DFT results

* orthorhombic BaSrMgS2Br2 (Cmcm): DFT-HSE06 average distance from Sr to its 14 nearest neighbors 3.554 angstrom